According to DFT-LDA, a 4-layer stack of MoSe2 in AbA BcB CaC AcA stacking (sites lettered from the bottom, anions in capitals) (remark: not checked against measurements) has an energy of the valence band top measured from the vacuum level above of -5.225 eV and a conduction-band minimum (CBM) measured from the upper-surface vacuum level of -4.385 eV.

At the rev-vdW-DF2 level, a 4-layer stack of MoS2 in AbA CaC AbA BaB stacking (sites lettered from the bottom, anions in capitals) (remark: not checked against measurements) shows an energy of the valence band top measured from the vacuum level above of -5.576 eV and a conduction-band minimum (CBM) measured from the upper-surface vacuum level of -4.587 eV.

According to r2SCAN+rVV10, a 5-layer stack of BN in Ab Bc Ab Ca Ac stacking (bottom-up stacking notation, uppercase anions) (remark: not checked against measurements) has a valence band edge vs. the vacuum level above the top surface (at 0.95 of the way along Γ→K) of -6.095 eV, a proportion of the valence-band-edge state localised in layer 1 from the bottom of 0.00 %, a proportion of the valence-band-edge state localised in layer 2 from the bottom of 0.00 %, a proportion of the valence-band-edge state localised in layer 3 from the bottom of 1 %, a proportion of the valence-band-edge state localised in layer 4 from the bottom of 38 % and a proportion of the valence-band-edge state localised in layer 5 from the bottom of 61 %.

At the optB86b-vdW level, a parallel bilayer of InSe in AbbA BccB stacking (sites lettered from the bottom, anions in capitals) (remark: not checked against measurements) shows an energy of the valence band top measured from the vacuum level above of -5.824 eV and a conduction-band minimum (CBM) measured from the upper-surface vacuum level of -4.793 eV.